Relaxed structures from a DFT study of these cases:
- an O vacancy with added H near the interface of Al2O3 on Ge(001)
- an O vacancy near the interface of Al2O3 on Ge(001)

They can include metastable forms and reference structures, such as a clean host or a free molecule. Learned potentials proposed many of the starting structures, and made any amorphous part.

A periodic cell (Al52Ge96H5O89, charge -1), relaxed in r2SCAN:
242
Lattice="11.3521 0 0 0 11.3521 0 0.9681 0.4424 29.8057" pbc="T T T"
O 8.516 8.752 0.075
Ge 5.026 10.567 0.427
Ge 2.06 1.957 0.514
Ge 4.399 4.23 0.474
Ge 7.483 1.416 0.696
Ge 10.592 4.872 0.732
Ge 1.072 6.535 0.811
Ge 7.46 7.446 0.832
Ge 9.876 9.709 0.876
Ge 3.355 0.314 1.886
Ge 5.977 2.932 1.91
Ge 0.296 3.025 1.912
Ge 3.079 5.736 1.948
Ge 5.832 8.795 1.984
Ge 8.848 5.85 2.099
Ge 0.239 8.466 2.067
Ge 8.773 0.056 2.196
Ge 1.758 10.11 3.213
Ge 4.47 7.242 3.332
Ge 10.29 1.541 3.385
Ge 7.343 4.399 3.366
Ge 4.642 1.589 3.493
Ge 1.764 4.297 3.454
Ge 7.34 9.991 3.545
Ge 10.193 7.223 3.619
Ge 0.368 0.118 4.77
Ge 8.807 2.96 4.777
Ge 5.936 5.838 4.778
Ge 3.086 8.67 4.759
Ge 5.987 0.123 4.907
Ge 3.167 2.938 4.894
Ge 0.322 5.736 4.864
Ge 8.776 8.635 4.971
Ge 10.229 4.34 6.245
Ge 1.706 7.227 6.239
Ge 4.525 10.039 6.233
Ge 1.745 1.501 6.265
Ge 7.426 1.551 6.274
Ge 4.563 4.412 6.256
Ge 7.351 7.183 6.293
Ge 10.26 10.09 6.252
Ge 8.849 0.138 7.694
Ge 0.3 2.925 7.653
Ge 5.981 2.974 7.667
Ge 3.138 5.818 7.671
Ge 8.809 5.756 7.655
Ge 0.282 8.627 7.667
Ge 5.941 8.635 7.664
Ge 3.149 11.443 7.677
Ge 4.57 1.519 9.093
Ge 10.258 1.55 9.114
Ge 1.727 4.345 9.077
Ge 7.408 4.367 9.088
Ge 4.547 7.233 9.092
Ge 10.217 7.172 9.088
Ge 1.713 10.045 9.065
Ge 7.387 10.044 9.08
Ge 3.129 2.908 10.523
Ge 8.819 2.958 10.504
Ge 11.654 5.745 10.507
Ge 5.989 5.809 10.459
Ge 3.116 8.649 10.479
Ge 8.779 8.587 10.494
Ge 0.35 11.484 10.488
Ge 6.005 11.477 10.533
Ge 4.603 4.372 11.841
Ge 10.246 10.048 11.802
Ge 1.732 7.205 11.878
Ge 4.502 10.073 11.905
Ge 1.723 1.49 12.02
Ge 7.44 1.559 11.958
Ge 10.247 4.313 11.957
Ge 7.352 7.179 11.965
Ge 3.138 5.726 13.225
Ge 11.627 8.644 13.22
Ge 5.975 2.995 13.33
Ge 5.855 8.627 13.314
Ge 8.903 11.423 13.276
Ge 8.817 5.734 13.352
Ge 11.603 2.86 13.451
Ge 3.204 11.471 13.47
Ge 7.291 10.144 14.569
Ge 1.855 4.259 14.688
Ge 10.186 7.31 14.655
Ge 1.666 9.937 14.743
Ge 4.523 7.077 14.756
Ge 10.301 1.278 14.943
Ge 4.549 1.717 14.854
Ge 7.539 4.215 14.861
Ge 11.761 5.866 15.775
Ge 6.45 0.636 15.906
Ge 6.374 6.023 16.027
Ge 8.573 8.671 15.962
Ge 2.809 8.258 16.103
Ge 8.389 2.221 16.151
Ge 3.654 3.551 16.321
Ge 0.628 11.407 16.383
H 1.649 1.184 16.556
O 7.49 7.351 16.626
O 1.461 7.061 16.819
H 11.03 5.198 16.963
O 9.092 9.574 17.345
H 6.168 11.551 17.332
O 3.499 9.103 17.443
O 2.613 2.626 17.459
O 6.259 3.232 17.534
O 5.983 5.966 17.821
O 8.754 2.284 17.957
O 11.695 10.783 17.992
O 6.407 9.261 18.176
Al 6.641 7.514 18.524
Al 5.637 4.428 18.595
Al 1.016 6.723 18.574
Al 1.728 3.262 18.746
Al 4.709 9.197 18.651
Al 7.037 2.309 18.844
O 1.834 5.126 18.799
Al 8.466 9.435 18.981
O 11.356 3.117 19.053
O 5.783 1.207 19.229
O 10.745 6.206 19.325
O 1.328 8.23 19.314
O 8.171 7.666 19.377
Al 11.772 9.713 19.367
Al 9.835 2.213 19.531
O 5.06 7.727 19.577
O 4.457 4.716 19.827
O 10.122 9.175 19.831
O 4.411 10.387 19.923
O 6.796 3.875 19.976
Al 11.067 4.62 20.134
O 7.732 10.616 20.077
O 8.135 1.806 20.201
Al 6.026 11.208 20.195
O 2.487 3.101 20.334
Al 9.797 7.462 20.327
Al 2.777 4.956 20.358
O 10.275 0.72 20.582
O 9.641 3.763 20.671
O 1.365 10.7 20.683
O 3.015 6.556 21.146
Al 3.092 10.495 21.099
Al 8.546 0.337 21.331
Al 5.626 4.428 21.267
O 1.023 5.033 21.255
Al 4.554 7.548 21.274
Al 8.138 3.179 21.39
Al 11.631 0.433 21.653
O 5.653 6.153 21.698
O 11.148 7.412 21.726
O 8.763 6.973 21.806
Al 2.71 2.412 21.937
Al 1.398 6.666 21.901
O 3.425 0.669 22.045
O 3.502 9.009 22.022
O 6.219 11.478 21.982
O 4.525 3.326 22.129
O 6.235 8.522 22.126
O 0.953 1.896 22.344
Al 7.07 6.986 22.304
O 7.178 4.234 22.423
O 8.605 1.762 22.485
O 8.497 10.374 22.685
Al 4.892 0.602 23.073
Al 10.02 7.115 23.057
Al 6.752 9.896 23.109
O 11.265 10.893 23.159
O 2.541 3.259 23.557
O 1.681 6.728 23.578
Al 3.839 9.08 23.776
Al 4.261 3.47 23.884
O 5.098 10.387 23.897
O 7.387 6.453 23.975
Al 9.745 10.272 23.987
Al 0.851 2.689 24.067
Al 8.8 1.871 24.189
Al 7.092 4.596 24.163
O 10.355 5.795 24.23
O 9.974 8.467 24.181
O 4.815 1.831 24.33
O 10.256 2.888 24.401
O 4.422 7.61 24.397
O 7.343 2.773 24.638
O 5.28 4.79 24.568
Al 1.03 10.921 24.57
Al 12.104 5.934 24.715
O 2.568 10.026 24.65
O 7.137 9.139 24.839
O 9.004 11.628 24.971
O 1.288 1.238 25.076
O 12.168 4.247 25.191
Al 9.925 4.392 25.39
Al 7.639 7.49 25.384
Al 4.889 6.365 25.459
O 11.185 10.078 25.582
O 8.148 4.723 25.713
Al 10.704 8.263 25.944
Al 5.162 1.479 26.072
O 12.005 6.985 26.14
O 6.565 0.393 26.189
Al 6.414 9.989 26.277
Al 7.289 3.252 26.389
O 9.038 7.649 26.424
Al 3.236 10.15 26.373
O 3.71 0.583 26.467
O 6.333 6.904 26.479
O 2.75 3.105 26.64
O 3.759 5.888 26.731
Al 8.384 11.71 26.727
Al 2.113 1.447 26.778
O 5.62 2.997 26.843
O 8.459 2.158 27.029
Al 0.892 3.843 26.968
O 2.75 8.507 26.962
O 4.872 9.603 26.96
O 10.428 4.04 27.054
O 1.681 10.969 27.228
Al 2.131 6.835 27.272
O 7.918 9.979 27.321
Al 11.255 10.578 27.44
O 11.935 2.176 27.517
Al 3.462 4.344 27.609
O 9.984 11.756 27.556
O 10.711 8.912 27.661
Al 10.13 2.278 27.794
O 1.766 5.088 27.865
Al 8.977 8.682 27.96
Al 6.392 6.828 28.285
Al 3.871 8.611 28.436
O 6.246 5.186 28.866
O 7.993 7.466 28.9
H 5.557 10.519 28.879
O 2.616 1.358 28.973
O 2.533 7.329 28.971
Al 2.125 11.04 28.998
O 5.236 7.784 29.073
H 10.976 5.05 29.165
O 11.759 10.806 29.307
O 3.952 3.772 29.356
O 9.653 2.581 29.479
O 3.289 9.921 29.451
O 7.329 0.736 29.67

A periodic cell (Al52Ge96H5O89, charge -1), relaxed in r2SCAN:
242
Lattice="11.3521 0 0 0 11.3521 0 0.9681 0.4424 29.8057" pbc="T T T"
O 8.516 8.753 0.08
Ge 5.035 10.564 0.42
Ge 2.066 1.956 0.508
Ge 4.403 4.227 0.473
Ge 7.484 1.412 0.697
Ge 10.596 4.87 0.725
Ge 1.075 6.532 0.812
Ge 7.464 7.442 0.839
Ge 9.877 9.707 0.882
Ge 3.36 0.307 1.871
Ge 5.978 2.926 1.907
Ge 0.298 3.02 1.899
Ge 3.082 5.731 1.946
Ge 5.836 8.793 1.981
Ge 8.855 5.843 2.094
Ge 0.244 8.463 2.066
Ge 8.774 0.054 2.198
Ge 1.77 10.106 3.202
Ge 4.476 7.238 3.324
Ge 10.298 1.539 3.374
Ge 1.767 4.286 3.446
Ge 7.351 4.393 3.356
Ge 4.644 1.577 3.485
Ge 7.344 9.983 3.544
Ge 10.199 7.215 3.615
Ge 0.378 0.113 4.748
Ge 3.093 8.663 4.748
Ge 8.814 2.954 4.766
Ge 5.945 5.833 4.763
Ge 5.991 0.115 4.902
Ge 3.17 2.925 4.884
Ge 0.328 5.727 4.857
Ge 8.785 8.629 4.967
Ge 10.235 4.33 6.237
Ge 4.572 4.402 6.231
Ge 1.715 7.221 6.224
Ge 4.533 10.026 6.227
Ge 10.278 10.09 6.229
Ge 1.75 1.486 6.256
Ge 7.437 1.543 6.26
Ge 7.359 7.173 6.283
Ge 0.305 2.911 7.642
Ge 5.985 2.963 7.644
Ge 3.146 5.8 7.641
Ge 8.818 5.751 7.647
Ge 0.29 8.625 7.644
Ge 8.862 0.125 7.668
Ge 5.955 8.625 7.657
Ge 3.154 11.427 7.671
Ge 4.582 1.508 9.072
Ge 10.265 1.529 9.101
Ge 1.736 4.337 9.052
Ge 7.411 4.352 9.068
Ge 4.555 7.206 9.066
Ge 10.228 7.183 9.063
Ge 1.721 10.025 9.06
Ge 7.417 10.033 9.059
Ge 6 5.796 10.447
Ge 3.125 2.887 10.493
Ge 8.812 2.935 10.481
Ge 11.662 5.747 10.464
Ge 3.123 8.601 10.459
Ge 8.8 8.583 10.487
Ge 0.35 11.461 10.483
Ge 6.021 11.461 10.494
Ge 4.602 4.347 11.813
Ge 4.537 10.027 11.838
Ge 10.264 10.025 11.821
Ge 7.444 1.531 11.946
Ge 10.241 4.325 11.887
Ge 1.726 7.177 11.877
Ge 1.733 1.477 11.999
Ge 7.372 7.168 11.95
Ge 3.198 5.734 13.224
Ge 11.69 8.652 13.243
Ge 6 3.014 13.308
Ge 8.827 5.711 13.331
Ge 5.883 8.618 13.297
Ge 8.931 11.437 13.284
Ge 11.537 2.849 13.368
Ge 3.198 11.358 13.376
Ge 1.758 4.315 14.57
Ge 10.2 7.289 14.623
Ge 7.329 10.117 14.567
Ge 4.66 1.53 14.691
Ge 4.53 7.112 14.767
Ge 1.594 10.049 14.832
Ge 7.549 4.207 14.868
Ge 10.375 1.234 14.977
H 1.689 1.403 15.596
Ge 2.76 2.486 15.842
Ge 11.752 5.878 15.82
Ge 6.508 0.597 15.93
Ge 6.355 5.998 16.026
Ge 8.558 8.59 15.957
Ge 8.435 2.217 16.11
Ge 2.791 8.315 16.081
Ge 10.997 10.5 16.448
O 7.467 7.303 16.666
O 1.453 7.064 16.845
H 11.05 5.157 16.989
H 6.104 11.566 17.342
O 3.544 9.062 17.447
O 9.052 9.473 17.404
O 6.189 3.247 17.525
O 2.778 2.695 17.571
O 5.883 5.944 17.807
O 8.738 2.296 17.939
O 11.656 10.756 18.063
O 6.434 9.227 18.233
Al 6.598 7.455 18.549
Al 5.607 4.409 18.629
Al 1.015 6.73 18.602
Al 4.717 9.191 18.679
Al 7.022 2.316 18.81
Al 1.743 3.274 18.766
O 1.829 5.133 18.825
O 11.363 3.116 19.045
Al 8.362 9.378 19.036
O 5.781 1.203 19.216
O 10.736 6.2 19.332
O 8.124 7.597 19.417
O 1.306 8.227 19.367
Al 9.827 2.213 19.519
Al 11.726 9.695 19.461
O 5.04 7.713 19.602
O 4.442 4.719 19.863
O 10.06 9.146 19.87
O 4.405 10.389 19.941
O 6.782 3.873 19.981
Al 11.066 4.614 20.137
O 7.701 10.615 20.108
O 8.127 1.805 20.184
Al 6.006 11.234 20.225
Al 9.77 7.43 20.348
O 2.478 3.106 20.36
Al 2.764 4.96 20.391
O 10.269 0.722 20.588
O 9.634 3.758 20.657
O 1.346 10.695 20.726
Al 3.081 10.494 21.119
O 3.003 6.557 21.176
Al 8.543 0.341 21.334
Al 5.619 4.426 21.291
O 1.009 5.035 21.273
Al 4.542 7.546 21.303
Al 8.128 3.178 21.378
Al 11.617 0.449 21.676
O 5.641 6.152 21.724
O 11.13 7.406 21.739
O 8.752 6.956 21.833
Al 1.381 6.67 21.918
Al 2.704 2.414 21.959
O 3.494 9.01 22.038
O 6.2 11.496 22.005
O 3.412 0.669 22.062
O 6.229 8.526 22.137
O 4.523 3.317 22.151
Al 7.059 6.988 22.321
O 0.943 1.909 22.36
O 7.176 4.233 22.426
O 8.596 1.768 22.481
O 8.487 10.384 22.697
Al 4.875 0.604 23.098
Al 10.01 7.115 23.077
Al 6.743 9.901 23.122
O 11.249 10.907 23.176
O 2.534 3.267 23.572
O 1.663 6.741 23.595
Al 3.828 9.082 23.792
Al 4.254 3.47 23.905
O 5.088 10.386 23.912
O 7.375 6.455 23.99
Al 9.733 10.278 24.003
Al 0.843 2.695 24.084
Al 8.79 1.875 24.189
Al 7.088 4.595 24.169
O 10.345 5.797 24.248
O 9.965 8.472 24.192
O 4.801 1.832 24.352
O 10.246 2.892 24.408
O 4.416 7.606 24.396
O 7.333 2.775 24.645
O 5.277 4.791 24.578
Al 1.019 10.928 24.586
Al 12.093 5.938 24.731
O 2.558 10.031 24.66
O 7.132 9.143 24.848
O 8.991 11.637 24.98
O 1.282 1.244 25.088
O 12.16 4.25 25.201
Al 9.916 4.393 25.402
Al 7.634 7.495 25.395
Al 4.888 6.368 25.464
O 11.171 10.083 25.592
O 8.14 4.724 25.721
Al 10.698 8.267 25.956
Al 5.154 1.48 26.092
O 6.558 0.397 26.204
O 11.997 6.987 26.154
Al 6.41 9.992 26.288
Al 7.28 3.255 26.398
O 9.034 7.652 26.434
Al 3.228 10.153 26.383
O 3.704 0.582 26.482
O 6.328 6.91 26.486
O 2.747 3.107 26.642
O 3.756 5.89 26.732
Al 8.377 11.717 26.739
Al 2.109 1.45 26.795
O 5.612 3.002 26.854
O 8.451 2.165 27.042
Al 0.888 3.846 26.978
O 2.747 8.507 26.963
O 4.867 9.601 26.963
O 10.424 4.043 27.063
O 1.672 10.968 27.232
Al 2.129 6.835 27.278
O 7.915 9.982 27.328
O 11.93 2.181 27.528
Al 11.247 10.583 27.451
O 9.978 0.41 27.563
Al 3.464 4.345 27.609
O 10.707 8.916 27.67
Al 10.125 2.283 27.804
O 1.767 5.089 27.87
Al 8.974 8.686 27.971
Al 6.392 6.83 28.292
Al 3.871 8.61 28.439
O 6.251 5.185 28.867
O 7.993 7.466 28.907
H 5.563 10.511 28.875
O 2.616 1.358 28.965
O 2.537 7.33 28.973
Al 2.121 11.041 29.002
O 5.235 7.785 29.079
H 10.976 5.056 29.159
O 11.756 10.81 29.313
O 3.956 3.772 29.351
O 3.288 9.923 29.449
O 9.656 2.585 29.488
O 7.338 0.732 29.659

A periodic cell (Al52Ge96H5O89, charge +1), relaxed in r2SCAN:
242
Lattice="11.3521 0 0 0 11.3521 0 0.9681 0.4424 29.8057" pbc="T T T"
O 8.52 8.742 0.082
Ge 5.023 10.557 0.412
Ge 2.062 1.956 0.506
Ge 4.4 4.225 0.473
Ge 7.48 1.406 0.694
Ge 10.587 4.857 0.715
Ge 1.067 6.52 0.808
Ge 7.459 7.434 0.827
Ge 9.878 9.7 0.876
Ge 3.348 0.297 1.87
Ge 5.968 2.914 1.906
Ge 0.286 3.01 1.898
Ge 3.071 5.716 1.948
Ge 5.821 8.777 1.969
Ge 8.842 5.829 2.086
Ge 0.233 8.447 2.066
Ge 8.761 0.037 2.195
Ge 1.755 10.089 3.2
Ge 4.464 7.224 3.321
Ge 10.283 1.522 3.373
Ge 1.751 4.271 3.447
Ge 7.337 4.38 3.355
Ge 4.629 1.564 3.484
Ge 7.325 9.967 3.535
Ge 10.181 7.198 3.61
Ge 3.074 8.644 4.746
Ge 0.356 0.09 4.755
Ge 8.794 2.935 4.763
Ge 5.926 5.813 4.765
Ge 5.97 0.094 4.896
Ge 3.148 2.902 4.886
Ge 0.306 5.706 4.853
Ge 8.759 8.605 4.959
Ge 10.212 4.309 6.235
Ge 4.549 4.377 6.232
Ge 1.694 7.194 6.22
Ge 4.51 10.005 6.223
Ge 10.247 10.058 6.232
Ge 1.727 1.461 6.263
Ge 7.411 1.521 6.256
Ge 7.339 7.152 6.286
Ge 0.273 2.885 7.641
Ge 5.959 2.938 7.646
Ge 8.791 5.719 7.649
Ge 3.12 5.774 7.643
Ge 0.262 8.588 7.644
Ge 5.923 8.598 7.654
Ge 3.128 11.393 7.674
Ge 8.828 11.451 7.669
Ge 1.706 4.306 9.05
Ge 4.553 1.478 9.071
Ge 10.227 1.503 9.097
Ge 7.379 4.326 9.073
Ge 10.203 7.14 9.073
Ge 4.531 7.175 9.066
Ge 1.692 9.982 9.059
Ge 7.373 10.008 9.061
Ge 3.103 2.865 10.491
Ge 8.769 2.899 10.486
Ge 11.638 5.702 10.482
Ge 5.969 5.768 10.456
Ge 8.755 8.544 10.478
Ge 3.088 8.553 10.462
Ge 5.986 11.437 10.51
Ge 11.661 11.421 10.463
Ge 4.568 4.318 11.822
Ge 4.501 9.977 11.839
Ge 10.212 9.999 11.797
Ge 10.19 4.288 11.901
Ge 1.714 7.12 11.898
Ge 1.694 1.434 11.964
Ge 7.394 1.516 11.965
Ge 7.337 7.14 11.959
Ge 11.596 8.577 13.198
Ge 5.944 2.995 13.338
Ge 3.173 5.667 13.273
Ge 8.787 5.685 13.346
Ge 5.847 8.585 13.312
Ge 8.852 11.366 13.273
Ge 11.529 2.804 13.351
Ge 3.167 11.351 13.352
Ge 1.699 4.241 14.621
Ge 10.178 7.248 14.649
Ge 7.28 10.078 14.609
Ge 4.645 1.443 14.721
Ge 1.686 9.844 14.696
Ge 4.54 7.051 14.79
Ge 10.193 1.333 14.9
Ge 7.497 4.202 14.885
H 1.648 1.211 15.905
Ge 2.799 2.472 15.924
Ge 11.72 5.84 15.858
Ge 6.455 0.513 16.028
Ge 8.605 8.63 15.971
Ge 6.406 6.029 16.078
Ge 2.822 8.225 16.122
Ge 8.307 2.229 16.179
Ge 11.78 11.264 16.252
O 7.55 7.314 16.661
O 1.46 7.035 16.828
H 11.019 5.159 17.045
O 9.146 9.603 17.308
O 3.503 9.125 17.423
H 6.016 0.398 17.507
O 6.198 3.306 17.538
O 2.764 2.655 17.634
O 5.944 6.015 17.846
O 11.825 10.933 17.949
O 8.737 2.342 17.957
O 6.394 9.274 18.125
Al 1.049 6.766 18.616
Al 6.643 7.559 18.574
Al 4.706 9.223 18.648
Al 5.64 4.481 18.656
Al 7.037 2.378 18.846
Al 1.745 3.324 18.815
O 1.869 5.17 18.819
Al 8.534 9.476 18.968
O 5.858 1.151 19.096
O 11.363 3.173 19.055
O 1.373 8.317 19.244
O 10.775 6.26 19.338
O 8.206 7.728 19.369
Al 11.832 9.799 19.351
Al 9.838 2.257 19.557
O 5.077 7.777 19.605
O 10.184 9.23 19.784
O 4.458 4.764 19.87
O 4.424 10.432 19.906
O 6.784 3.898 19.985
O 7.77 10.636 20.055
O 8.128 1.847 20.212
Al 11.066 4.671 20.163
Al 6.061 11.215 20.175
Al 9.835 7.525 20.343
O 2.496 3.157 20.384
Al 2.788 5.009 20.409
O 10.285 0.759 20.575
O 9.642 3.8 20.677
O 1.389 10.767 20.664
Al 3.118 10.546 21.105
O 3.02 6.62 21.163
Al 5.638 4.462 21.311
O 1.028 5.091 21.27
Al 4.577 7.6 21.312
Al 8.535 0.365 21.35
Al 8.161 3.197 21.431
Al 11.637 0.476 21.665
O 5.675 6.192 21.706
O 11.17 7.476 21.733
O 8.789 7.014 21.798
Al 1.412 6.716 21.941
O 6.257 11.548 21.94
O 3.454 0.713 22.042
Al 2.723 2.444 21.976
O 3.522 9.063 22.024
O 6.259 8.558 22.121
O 4.541 3.351 22.157
Al 7.096 7.021 22.314
O 0.964 1.932 22.359
O 7.191 4.265 22.43
O 8.637 1.786 22.5
O 8.511 10.4 22.691
Al 4.935 0.654 23.059
Al 10.034 7.146 23.069
Al 6.779 9.909 23.135
O 11.283 10.918 23.158
O 2.552 3.293 23.583
O 1.696 6.761 23.61
Al 3.862 9.13 23.782
Al 4.273 3.496 23.919
O 5.133 10.432 23.866
O 7.42 6.481 23.975
Al 9.766 10.3 24.004
Al 0.859 2.717 24.096
Al 8.815 1.896 24.213
Al 7.108 4.627 24.179
O 10.37 5.818 24.228
O 9.981 8.494 24.189
O 4.832 1.854 24.34
O 10.268 2.915 24.415
O 4.448 7.646 24.373
O 7.355 2.804 24.641
O 5.295 4.827 24.571
Al 1.046 10.947 24.581
Al 12.111 5.957 24.736
O 2.589 10.057 24.657
O 7.145 9.158 24.849
O 9.011 11.649 24.98
O 1.297 1.262 25.089
O 0.819 4.272 25.21
Al 9.937 4.419 25.408
Al 7.651 7.509 25.396
Al 4.89 6.403 25.457
O 11.19 10.104 25.581
O 8.158 4.751 25.726
Al 10.712 8.285 25.955
Al 5.169 1.494 26.084
O 6.574 0.41 26.201
O 12.007 7.004 26.158
Al 6.428 10.006 26.297
Al 7.295 3.277 26.398
O 9.05 7.665 26.431
Al 3.242 10.169 26.388
O 3.718 0.599 26.479
O 6.335 6.928 26.479
O 2.758 3.123 26.643
O 3.76 5.91 26.723
Al 8.39 11.73 26.74
Al 2.123 1.465 26.799
O 5.622 3.022 26.843
O 8.466 2.181 27.033
Al 0.902 3.862 26.987
O 2.758 8.524 26.973
O 4.881 9.617 26.963
O 10.436 4.061 27.072
O 1.685 10.981 27.235
Al 2.137 6.851 27.281
O 7.928 9.994 27.332
Al 11.258 10.602 27.445
O 11.942 2.196 27.534
O 9.989 0.427 27.567
Al 3.479 4.361 27.605
O 10.717 8.938 27.666
Al 10.136 2.298 27.806
O 1.783 5.104 27.88
Al 8.985 8.693 27.967
Al 6.391 6.838 28.286
Al 3.875 8.622 28.45
O 6.238 5.194 28.867
O 7.996 7.467 28.898
H 5.559 10.514 28.861
O 2.624 1.362 28.963
O 2.537 7.344 28.982
Al 2.126 11.045 29.004
O 5.241 7.795 29.086
H 10.964 5.035 29.15
O 11.761 10.818 29.32
O 3.957 3.77 29.36
O 9.652 2.588 29.494
O 3.294 9.932 29.468
O 7.328 0.728 29.666
